DFT results

The recoil ejection of N from the surface of NbN(100) surface without adsorbates (7.93 eV primary knock-on atom N in the topmost position, 5 N–Nb bonds to the slab, directed along the normal toward vacuum, 0.78 nm² cell, 0 K, one simulation) was studied in r²SCAN molecular dynamics, where its net upward shift of the nitrogen atom 5.23 fs into the trajectory equals 0.54 angstrom, its net upward shift of the nitrogen atom 10.97 fs into the trajectory equals 1.07 angstrom, its net upward shift of the nitrogen atom 16.76 fs into the trajectory equals 1.51 angstrom, its net upward shift of the nitrogen atom 26.43 fs into the trajectory equals 2.03 angstrom, its net upward shift of the nitrogen atom 40.92 fs into the trajectory equals 2.55 angstrom and its net upward shift of the nitrogen atom 57.76 fs into the trajectory equals 3.02 angstrom.
Within r²SCAN molecular dynamics, the recoil ejection of N from the surface of F- and NH-containing amorphous Si₃N₄ after atomic rearrangement (1.16 nm² slab at 0 K, N launched at 11.16 eV along the outward normal from 1.35 Å below the top atom, 3 bonds to substrate Si, single run) (remark: a learned potential made the glass) is found to have a net upward shift of the nitrogen atom 4.48 fs into the trajectory of 0.54 angstrom, a net upward shift of the nitrogen atom 9.86 fs into the trajectory of 1.06 angstrom, a net upward shift of the nitrogen atom 17.83 fs into the trajectory of 1.57 angstrom, a net upward shift of the nitrogen atom 28.33 fs into the trajectory of 2.01 angstrom and a net upward shift of the nitrogen atom 44.83 fs into the trajectory of 2.51 angstrom.